phonons alone in PBEsol, at 300 K gives PtAg (P63/mmc) an electron MFP at 300 K of 23.7 nm.